DFT results

Within LDA on PBEsol geometries, S randomly substituted for Ru in Ru (ruthenium metal) [P6₃/mmc] (3.1 defects per 100 lattice sites) is found to have a N(EF) of 0.82 states/(eV atom). A free-standing (110) slab, 0.36 nm thick, of Al₂Sc [Fd3̄m] (3 atomic planes, top and bottom surfaces terminated by aluminum) was studied in r2SCAN (remark: magnetic here, unlike the bulk, perhaps spuriously), where its N(EF) equals 0.542 states/(eV atom). S randomly substituted for Al in NiAl (nickel monoaluminide) [Pm3̄m] (Al-site fraction 6%, overall site fraction 2.8/100) was studied in r²SCAN on PBEsol geometries, where its N(EF) equals 0.38 states/(eV atom). A free-standing 1.25 nm diameter [0001] nanowire of Pt2Al3 [P-3m1] (40 atoms per repeat, as Al24Pt16) was studied in r2SCAN, where its N(EF) equals 0.371 states/(eV atom). Within RPBE on rescaled r²SCAN geometries, a freestanding 0.62-nm-diameter nanowire oriented along the [100] direction of Al₃Zr (zirconium trialuminide) [I4/mmm] (D0_23, 7-atom axial repeat (Al₅Zr₂)) is found to have a N(EF) of 0.693 states/(eV atom). A free-standing 1.96 nm thick (0001) film of Ta2N [P-3m1] (12 atomic layers, both faces Ta-terminated and cut 1.26 Å above the next N layer) was studied in RPBE on rescaled r²SCAN geometries, where its N(EF) equals 0.474 states/(eV atom). Zn randomly substituted for Al in Al (aluminum) [Fm3̄m] (25.0 defects per 100 lattice sites) was studied in PBEsol, where its N(EF) equals 0.38 states/(eV atom). Within PBEsol on rescaled r²SCAN geometries, a freestanding 0.47-nm-diameter nanowire oriented along the [100] direction of Ru₂Al₃ [I4/mmm] (Al₂Ru₂ per period, 4 atoms in total) (remark: functionals differ widely on its moments) is found to have a N(EF) of 1.13 states/(eV atom). Within PBEsol, randomly placed Re atoms on Cu sites in Cu [Fm-3m] (12.0 per 100 lattice sites) is found to have a N(EF) of 0.48 states/(eV atom). Within LDA on PBEsol geometries, Ir₅₀Ta₅₀ in the amorphous state (amorphized by a melt-quench cycle) (remark: a learned potential made the glass) is found to have a DOS at the Fermi level of 0.71 states/(eV atom). Ga randomly substituted for Si in TiSi₂ (titanium disilicide) [Fddd] (Si-site fraction 4%, overall site fraction 2.9/100) was studied in LDA on PBEsol geometries, where its N(EF) equals 0.41 states/(eV atom). Within r²SCAN on PBEsol geometries, Ru randomly substituted for Al in Al₃Sc (scandium trialuminide) [Pm3̄m] (Al-site fraction 8%, overall site fraction 5.8/100) is found to have a N(EF) of 0.39 states/(eV atom).